DFT results

Q: What does r²SCAN give for Pd1 S2 Ta1 (R-3m, rhombohedral)?
A: The density of states within about 0.2 eV of the Fermi level is 0.324 states/eV per atom, the mean Fermi velocity is 4.898 10⁵ m/s, the Drude plasma energy (mean over directions) is 3.502 eV, the Drude plasma energy (in the basal plane) is 3.968 eV, the Drude plasma energy (along c) is 2.305 eV and the resistivity times mean free path, ρλ (mean over directions) is 21.90 10⁻¹⁶ Ω m².

Q: What does r²SCAN give for C1 Zr1 (P6/mmm, hexagonal) (remark: without LO-TO splitting)?
A: The highest zone-center phonon is 660 cm⁻¹.

Q: What does r²SCAN give for IrPd2Zn (I4/mmm)?
A: The phonon-limited resistivity at 300 K is 40.1 μΩ cm.

Q: What does HSEsol give for Ga1 Li1 Ti1 Zn1 (Pmmm, orthorhombic) (remark: without LO-TO splitting)?
A: The highest zone-center phonon is 406 cm⁻¹.

Q: What does r²SCAN+SOC give for Be1 Bi4 Cd1 Sn2 (I-4, tetragonal)?
A: The density of states within about 0.2 eV of the Fermi level is 0.114 states/eV per atom.

Q: What does r²SCAN0 give for MgSnF6 (Fm-3m)?
A: The calculated band gap is 8.89 eV.

Task: estimate the HSE06 result for Sc1 Te1 (P6_3/mmc, hexagonal) (biaxially strained by -0.8% in the (0001) plane).
Answer: calculated band gap 0.00 eV

Task: estimate the OFR2 result for C1 Ga1 V2 (R-3m, rhombohedral) (remark: doubtful: it includes the strain energy of another functional's geometry).
Answer: formation energy -0.53 eV per atom

Q: What does M05-2X give for Cd5 Pb1 S6 (R3, rhombohedral) (using the PbCd5Se6 cell parameters)?
A: The calculated band gap is 3.65 eV.

Task: estimate the r²SCAN result for WMoIrAl (Pmmm) (remark: doubtful).
Answer: mean Fermi velocity 3.827 10⁵ m/s

Task: estimate the PET-OMAD-S (machine-learned potential) result for S1 Sc2 Te2 (C2/c, monoclinic).
Answer: transverse speed of sound in a polycrystal 2.592 km/s and elastic Debye temperature 291.4 K

Q: What does r²SCAN give for Co1 Cu1 Ni1 Ta1 (Pmmm, orthorhombic) (using the TaRuNiCu cell parameters) (remark: without LO-TO splitting)?
A: The highest zone-center phonon is 207 cm⁻¹.